- Pnma SrHfO3(101) on I4/mmm Sr2TiO4(001): r²SCAN+rVV10 with HSE06 band edges Ev(film) - Ev(substrate) 0.0215 eV, Ec(film) - Ec(substrate) 2.23 eV
- In0.1875Ga0.8125As0.6875Sb0.3125/AlAsSb (Sb fraction 0.625) interface, strained to InP (001): HSE06+SOC Ec(second layer) - Ec(first layer) 0.662 eV, Ev(first layer) - Ev(second layer) 0.182 eV, computed band gap Eg of the first layer 0.569 eV, computed band gap Eg of the second layer 1.41 eV
- fcc Cu(111)/rhombohedral CdCl2(0001): r²SCAN+rVV10 shortest interatomic distance across the interface 2.97 Å, dipole-induced potential shift at the interface 0.566 eV
- trigonal Co2AlSi2(11-20)/monoclinic ZrO2(11-1): r²SCAN+rVV10 shortest interatomic distance across the interface 1.77 Å, dipole-induced potential shift at the interface 1.06 eV
- cubic CsCl(110)/tetragonal AlInAs2(112) [zincblende (110)] heterojunction: r²SCAN+rVV10 with HSE06 band edges Ev(film) - Ev(substrate) -3.93 eV, Ec(film) - Ec(substrate) 1.26 eV
- bilayer VNi2Te3: r²SCAN+rVV10 (remark: this method failed a lab check: work of separation) separation work 0.353 J/m^2
- ZrNb3V8B8C4 (Cmmm, no. 65): r2SCAN magnetic moment 0.0 Bohr magnetons per atom
- Nb5S4 (I4/m, no. 87): r2SCAN magnetic moment 0.0 Bohr magnetons per atom
- monoclinic ScNbO4(11-1)/orthorhombic AgCu2PS4(010) heterojunction: r²SCAN+rVV10 with HSE06 band edges Ev(film) - Ev(substrate) -2.68 eV, Ec(film) - Ec(substrate) -0.0386 eV
- trigonal La2O3(01-11)/cubic SrO(100) heterojunction: r²SCAN+rVV10 with HSE06 band edges Ev(film) - Ev(substrate) -0.527 eV, Ec(film) - Ec(substrate) -0.0274 eV
- rock-salt MgO(100) with an AlB2-type YSi2(10-10) overlayer: r²SCAN+rVV10 with HSE06 band edges (remark: this method failed a lab check: a barrier's change between two metals on one substrate) φBn 3.51 eV, φBp 3.19 eV
- Co(0001) on monoclinic tungsten trioxide-structured WO3(−101): r²SCAN+rVV10 (remark: this method failed a lab check: a work of adhesion's change between two substrates) work of interfacial separation per unit area 0.980 J/m^2, work of adhesion (capped at twice the metal surface energy) 0.980 J/m^2, contact angle 128 °
- orthorhombic SrHfO3(001)/rhombohedral CdCN2(11-20): r²SCAN+rVV10 interface separation energy 1.20 J/m^2, shortest interatomic distance across the interface 2.07 Å, dipole-induced potential shift at the interface 0.664 eV
- V(110) on ZrO2(100) (polar orthorhombic hafnia structure): r²SCAN+rVV10 interface spacing 1.29 Å
- F-43m BeS(110) on P21 Te2O5(001): r²SCAN+rVV10 interface separation energy 1.09 J/m^2, shortest interatomic distance across the interface 1.56 Å, dipole-induced potential shift at the interface 0.789 eV
- Ta4CN3 (P-6m2): r2SCAN atomic volume 11 Å³ per atom
- tetragonal BiOI(001)/orthorhombic ZnSb(100): r²SCAN+rVV10 interface separation energy 0.224 J/m^2, shortest interatomic distance across the interface 3.67 Å, dipole-induced potential shift at the interface -0.106 eV
- Fm-3m CaO(100) on P63/mmc ScAl3C3(10-10): r²SCAN+rVV10 with HSE06 band edges Ev(film) - Ev(substrate) -2.60 eV, Ec(film) - Ec(substrate) 1.98 eV
- InGaZr2Te2 (P-4m2, no. 115), partner: SrTiO3(001): r²SCAN+rVV10 with HSE06's edges electron Schottky barrier in contact with SrTiO3(001) from r2SCAN+rVV10 using HSE06 band edges 1.88 eV, ΦBp at the SrTiO3(001) interface (r2SCAN+rVV10, HSE06 band edges) 1.47 eV
- Fm-3m NaF(100) on P43212 SiO2(001): r²SCAN+rVV10 shortest interatomic distance across the interface 1.61 Å, dipole-induced potential shift at the interface -1.41 eV
- cubic LiBr(100)/cubic LaN(100), lattice match 2: r²SCAN+rVV10 interface separation energy 0.410 J/m^2, shortest interatomic distance across the interface 2.04 Å, dipole-induced potential shift at the interface 0.480 eV
- Cmc21 Al4CO4(110) on I-42d CuBS2(103): r²SCAN+rVV10 interface separation energy 0.729 J/m^2, shortest interatomic distance across the interface 1.44 Å, dipole-induced potential shift at the interface -0.245 eV
- HfTa4N3 (R-3m, no. 166): r2SCAN atomic volume 13 Å³ per atom
- La3Ta2N6 (I4/mmm, no. 139): r2SCAN ρ_calc 8.57 g/cm3, ΔE vs. competing phases -150 meV atom⁻¹, atomisation energy per atom 6.77 eV atom⁻¹, Fermi-level density of states 0.16 per eV per atom
- Mo0.25W0.75S2 on PtSSe: r²SCAN+rVV10 with HSE06 band edges (remark: this method failed a lab check: barrier for holes) Ev(bottom layer) - Ev(top layer) -0.0801 eV
- hexagonal Hf(10-10)/scheelite-type HfGeO4(001): r²SCAN+rVV10 shortest interatomic distance across the interface 2.03 Å, dipole-induced potential shift at the interface -0.339 eV
- cubic NaBr(110)/orthorhombic SrZnO2(001) heterojunction: r²SCAN+rVV10 with HSE06 band edges Ev(film) - Ev(substrate) -0.566 eV, Ec(film) - Ec(substrate) 0.916 eV
- monoclinic Sc2Si2O7(010)/thortveitite-type In2Si2O7(010) heterojunction, lattice match 2: r²SCAN+rVV10 with HSE06 band edges Ev(film) - Ev(substrate) -0.0282 eV, Ec(film) - Ec(substrate) 1.58 eV
- rutile RuO2(100)/α-SrTa2O6(100): r²SCAN+rVV10 (remark: this method failed a lab check: work of separation) interface separation energy 1.47 J/m^2
- cubic NaF(100)/rhombohedral RbLaSe2(0001) heterojunction, lattice match 2: r²SCAN+rVV10 with HSE06 band edges Ev(film) - Ev(substrate) -5.71 eV, Ec(film) - Ec(substrate) 0.254 eV
- SrGe on a Si(111) substrate: r2SCAN areal energy density of the interface 0.301 J/m^2
- fcc Pb(111)/fcc Th(111): r²SCAN+rVV10 interface separation energy 1.80 J/m^2, shortest interatomic distance across the interface 3.45 Å, contact potential difference Φ(film) − Φ(substrate) 0.0789 eV